Computed values

TiZrHfN3 (space group Imm2, #44), neutral missing Zr atom (VZr), 30 atoms/cell
functional: DFT (PBEsol)
density of states within about 0.4 eV of the Fermi energy: 0.311 states/eV per atom

Si4Ge3C (space group P-43m), Al substituting for Si, 12.5% Al
functional: DFT-LDA
density of states within about 0.4 eV of the Fermi energy: 0.207 states/eV per atom

MoCrAl (space group I4mm), Si substituting for Al, 20% Si
functional: DFT (PBEsol)
density of states within about 0.4 eV of the Fermi energy: 0.759 states/eV per atom

Zr4C3N (space group R-3m, #166), neutral antisite N on the C sublattice (NC) (site 1 of 2), 32 atoms/cell
functional: DFT-LDA
density of states within about 0.4 eV of the Fermi energy: 0.207 states/eV per atom

Ta2TiHfSi8 (space group Cm, #8)
functional: r2SCAN meta-GGA
density of states within about 0.4 eV of the Fermi energy: 0.374 states/eV per atom
ΔE_mix vs. C2/m TiTaSi4 and C2/m HfTaSi4: 1.659 meV atom⁻¹

sudovikovite (PtSe2), neutral Se interstitial (Se_i), +1.6% biaxial strain in the (0001) plane, 27-atom supercell
functional: PBE+D3(BJ)
density of states within about 0.4 eV of the Fermi energy: 0.388 states/eV per atom

Cu2SrSb2 (space group P4/nmm, #129)
functional: vdW-DF-cx
density of states within about 0.4 eV of the Fermi energy: 0.285 states/eV per atom

Ga4Sb3As (space group P-43m, #215)
functional: DFT (PBEsol)
density of states within about 0.4 eV of the Fermi energy: 0.040 states/eV per atom
Hill shear modulus: 32.63 GPa
E_Hill: 81.69 GPa
ΔE_mix vs. F-43m GaAs and F-43m GaSb: 21.79 meV atom⁻¹
Poisson's ratio (Hill): 0.252
empirical-model Hv: 4.927 GPa

Sn2CdPb3TeSe5 (space group Cmmm, #65)
functional: r2SCAN meta-GGA
density of states within about 0.4 eV of the Fermi energy: 0.055 states/eV per atom

NbTaTe2Se2, free-standing 2D crystal
functional: DFT (PBEsol)
density of states within about 0.4 eV of the Fermi energy: 0.693 states/eV per atom

AgMo (space group P2_1/m, #11), Mo-site Nb (NbMo), substituted fraction x = 1/16
functional: r2SCAN meta-GGA
density of states within about 0.4 eV of the Fermi energy: 0.521 states/eV per atom

AlGa2N2As (space group P3m1, #156)
functional: DFT (PBEsol)
density of states within about 0.4 eV of the Fermi energy: 0.175 states/eV per atom

GaLi2PTe (space group P4/mmm, #123), P-site Sn (SnP), substituted fraction x = 1/5
functional: PW91
remark: doubtful
density of states within about 0.4 eV of the Fermi energy: 0.260 states/eV per atom

MnNiP (space group P-62m), C substituting for P (next to 6 Mn and 3 Ni), 1 in 9
functional: DFT (PBEsol)
density of states within about 0.4 eV of the Fermi energy: 0.636 states/eV per atom
spin polarization P close to the Fermi level: -39.24 %
total spin magnetic moment of the cell: 20.6 μ_B
maximum spin magnetic moment on a single atom: 2.182 μ_B

Pb2SnSiGe4 (space group Amm2, #38), neutral missing Si atom (VSi), 32 atoms/cell
functional: DFT-LDA
density of states within about 0.4 eV of the Fermi energy: 0.373 states/eV per atom

Al4Sr (space group I4/mmm, #139)
functional: DFT (PBEsol)
density of states within about 0.4 eV of the Fermi energy: 0.295 states/eV per atom

L12 MnNi3 (space group Pm-3m), neutral Mn vacancy, 32-atom cell
functional: DFT (PBE)
density of states within about 0.4 eV of the Fermi energy: 1.144 states/eV per atom
spin polarization P close to the Fermi level: -13.03 %
total spin magnetic moment of the cell: 36.7 μ_B
maximum spin magnetic moment on a single atom: 3.257 μ_B

VWS4 (space group P-6m2, #187), W-site Nb (Nb_W), substituted fraction x = 1/4
functional: vdW-DF-C09
density of states within about 0.4 eV of the Fermi energy: 0.431 states/eV per atom
spin polarization P close to the Fermi level: -15.48 %
total spin magnetic moment of the cell: 2.89 μ_B
maximum spin magnetic moment on a single atom: 0.746 μ_B

Sn2Ag3Au3 (space group P-6m2, #187), neutral antisite Ag on the Sn sublattice (AgSn) (site 2 of 2), 24 atoms/cell
functional: DFT (PBE)
remark: doubtful
density of states within about 0.4 eV of the Fermi energy: 0.269 states/eV per atom

Ti2ZrN3 (space group P-3m1, #164), Zr-site Bi (BiZr), substituted fraction x = 1/4
functional: r2SCAN meta-GGA
density of states within about 0.4 eV of the Fermi energy: 0.367 states/eV per atom

NaCl-type InTe, neutral antisite In on the Te sublattice (InTe), 32 atoms/cell
functional: DFT (PBEsol)
density of states within about 0.4 eV of the Fermi energy: 0.392 states/eV per atom

HfNb2CN2 (space group P-3m1), Zr substituting for Nb, 25% Zr
functional: r2SCAN meta-GGA
density of states within about 0.4 eV of the Fermi energy: 0.309 states/eV per atom

MoSi2C3 (space group P3m1, #156), neutral antisite C on the Mo sublattice (CMo) (site 1 of 2), 48 atoms/cell
functional: DFT (PBEsol)
density of states within about 0.4 eV of the Fermi energy: 0.249 states/eV per atom

3R-CaSi2, neutral missing Si atom (VSi), -1.2% biaxial strain in the (0001) plane, 48-atom supercell
functional: WC
density of states within about 0.4 eV of the Fermi energy: 0.291 states/eV per atom